Calculations on CdZn3Te4 (P3m1) (-2.4% biaxial strain in the (0001) plane) with r²SCAN yield an effective mass of electrons of 0.12 m_e.

Calculations on Ag6STeCl2 (C2) with GGA-PBE yield a V/N of 24.6 Å3/atom.

Calculations on In4PAs2Sb (P3m1) with GFN1-xTB (tight binding) (remark: without LO-TO splitting) yield a maximum zone-center phonon frequency (no LO-TO splitting) of 327 cm-1.

With GGA-PBE, we obtain for Si8C5Ge3 (Pm) (at 5 GPa) a density of electronic states g(E) within roughly 0.4 eV on either side of the Fermi level of 0.185 states/eV per atom.

Calculations on ordered W0.5Mo0.5 (Pmm2) (-1.2% uniaxial strain parallel to [010]) with PET-OMAD-S (machine-learned potential) yield a strain energy of 1.944 meV atom⁻¹ and a uniaxial stress (tension positive) of -3.355 GPa.

Calculations on RbCuFeF5 (Imma) with r²SCAN yield a largest on-site spin moment of 3.940 Bohr magnetons.

Calculations on Be2Os (P6_3/mmc) with GGA-PBEsol yield a V/N of 9.5 Å3/atom.

With LDA, we obtain for ordered Ta0.5Nb0.5C (P-6m2) a density of electronic states g(E) within roughly 0.2 eV on either side of the Fermi level of 0.788 states/eV per atom and a Fermi velocity averaged over the Fermi surface of 3.672 10⁵ m/s.